formula; space group; system; functional; remark; formation energy per atom [eV per atom]
MnPd4Cu3; P4/mmm; -; PBEsol; -; -0.2
Nb6TeS; P-3; 3 + 3 superlattice; HSE06; -; -0.3
Rb2Zn2AsP; P-6m2; 1 + 1 superlattice; optB88-vdW; -; -0.5
MgZnSe2; Cmmm; 1 + 1 superlattice; LDA; doubtful: it includes the strain energy of another functional's geometry; -0.9
CrIrNi intermetallic; P21/m; -; PBEsol; -; -0.2
Ca2SnPbAsP; Pm; 2 + 2 superlattice; PBEsol; -; -0.7
titanium cobalt rhodium silicide TiCoRhSi; Cmmm; 2 + 2 superlattice; PET-OMat-S (machine-learned potential); -; -0.7
Ni2Sn3 intermetallic; P-3m1; -; BLYP; doubtful: it includes the strain energy of another functional's geometry; 0.1
MoWIr2Co4 intermetallic; Cm; 2 + 2 superlattice; r2SCAN; -; -0.1
Y2Si3Ge3; Amm2; 1 + 1 superlattice; MACE-MPA-0 (machine-learned potential); -; -0.4
MoBO4; I-4; -; r2SCAN; -; -2.1
Sc4Hf2TlIn; P4/mmm; 3 + 3 superlattice; PBEsol; -; -0.2